Simulation summary

crystal & space group & case & method & remark & energy relative to the unstrained structure [meV/atom] \\
\hline
GaAl$_{2}$As$_{2}$P & Cm & uniaxially strained by +3.6% along [100] & AM05 & doubtful: it includes the strain energy of another functional's geometry & 16.42 \\